- aqueous cleavage of the Si-As bond of SiF3-AsH2 (a cluster model of arsenic-doped silicon) by HF, 3 further explicit waters, etchant at 1 mol/L, associative path: LC-ωPBE-D3(BJ)/SMD//B3LYP-D4 (remark: this method missed its lab check) Gibbs energy of the reactant complex relative to the separated reactants (25 °C) 38.1 kJ/mol, Gibbs energy of the first intermediate relative to the separated reactants (adduct, 25 °C) 8.4 kJ/mol, Gibbs energy of the second transition state relative to the separated reactants (Si-O forms, 25 °C) 43.4 kJ/mol, Gibbs energy of the second intermediate relative to the separated reactants (adduct, 25 °C) 39.5 kJ/mol, Gibbs energy of the third transition state relative to the separated reactants (Si-As breaks and H transfer, 25 °C) 35.5 kJ/mol
- rutile SnO2 (P42/mnm), F on O's site next to Zn on Sn's site, charge 0, spin 1/2, about Cs symmetry, nucleus: Sn with 6 O at 2.01 to 2.08 Å, 4.71 Å from the atom with the most spin: HSE (remark: the isotropic part lacks core polarization) principal ¹¹⁹Sn hyperfine value (smallest in size) 13.3 MHz, principal ¹¹⁹Sn hyperfine value (middle in size) 13.3 MHz, principal ¹¹⁹Sn hyperfine value (largest in size) 14.3 MHz
- diamond-cubic Ge (Fd-3m), Ga on Ge's site next to N on Ge's site, at the measured lattice, charge 0, C3v symmetry, local vibrational mode: the highest of 2, 2-fold degenerate: r²SCAN share of the mode's kinetic energy (on the defect's N) 0.92, share of the mode's kinetic energy (on a Ge 2.10 Å from the defect's N, the higher in share of 2 such) 0.02, share of the mode's kinetic energy (on a Ge 2.10 Å from the defect's N, the lower in share of 2 such) 0.02
- OH-terminated α-cristobalite SiO<sub>2</sub>(101) with 4.9 OH nm⁻² as single silanols, reaction O-Ti(C5H5)(NMe2)2* + NH3 → O-Ti(C5H5)(NH2)(NMe2)* + HNMe2 (co-reactant's ligand exchange; following O-H* + TiCp(NMe2)3 → O-Ti(C5H5)(NMe2)2* + HNMe2; the grafted Ti is bonded to one O of the surface), 1.63 nm² cell: r2SCAN+rVV10 highest occupied level of the slab (before the step, relative to vacuum) -5.41 eV, lowest unoccupied level of the slab (before the step, relative to vacuum) -2.15 eV, highest occupied level of the slab (after the step, with any gaseous product gone, relative to vacuum) -5.86 eV, lowest unoccupied level of the slab (after the step, with any gaseous product gone, relative to vacuum) -2.51 eV